DFT results

compound & space group & system & functional & remark & result \\
\hline
tetragonal Hf$_{2}$GeN$_{4}$ & I$\bar{4}$2d, tetragonal & uniaxial [001] strain of +2.4% & r²SCAN & - & ε(0) 26.9 \\
orthorhombic TiIrAl$_{4}$ & Cmmm, orthorhombic & - & SevenNet-l3i5 (machine-learned potential) & without LO-TO splitting & highest Γ-point phonon frequency 397 cm^-1 \\
Sc4Se4TeS & C2/m & - & r²SCAN & - & formation energy per atom -1.88 eV per atom \\
Zr5Cr & Cmmm & - & GGA-PBEsol & doubtful: it relaxed to a cell whose proportions differ from the given one's by over 8% & bulk modulus B$_{0}$ 105 GPa \\
tetragonal Li$_{2}$AgPO$_{4}$ & I$\bar{4}$2m, tetragonal & - & GGA-PBEsol & without LO-TO splitting & highest Γ-point phonon frequency 962 cm^-1 \\
BBr3 & P63/m & at 2 GPa & DD-PBE0 & - & calculated minimum direct band gap 6.266 eV \\
monoclinic Hf$_{2}$PtSe$_{3}$Te$_{3}$ & Cm, monoclinic & - & r²SCAN+D3(BJ)-ATM+SOC & doubtful: it includes the strain energy of another functional's geometry & formation energy per atom -0.95 eV per atom \\
monoclinic Ag$_{5}$ScF$_{8}$ & C2/m, monoclinic & - & r²SCAN & - & V/N 15.5 A^3/atom \\
tetragonal CuAgMnSiTe$_{4}$ & I$\bar{4}$, tetragonal & - & DFT-LDA & doubtful: the gap is so narrow that the bands may be crossed or inverted & calculated bandgap 0.05 eV \\
orthorhombic Sc$_{4}$Sb$_{3}$Se & Pmm2, orthorhombic & - & r²SCAN-L & - & V/N 24.6 A^3/atom \\
tetragonal Rb$_{2}$Ca$_{2}$SbBi & P4mm, tetragonal & - & PBEsol+D3(BJ) & - & V/N 38.1 A^3/atom \\
orthorhombic Li$_{3}$RhO$_{4}$ & Cmmm, orthorhombic & - & HSE & - & calculated bandgap 2.13 eV \\
AlYZn4 & P6/mmm & - & GGA-PBEsol & - & bulk resistivity at room temperature 15.8 μΩ·cm \\
Sr3STe2 & I4/mmm & - & HSE & - & calculated minimum direct band gap 2.664 eV; directionally averaged hole effective mass (harmonic mean) 0.373 m_0 \\
TiPtAl2 & P4/mmm & - & TM & - & formation energy per atom -0.69 eV per atom \\
tetragonal ZrZnGa$_{2}$ & P4/mmm, tetragonal & - & r²SCAN & - & V/N 16.5 A^3/atom \\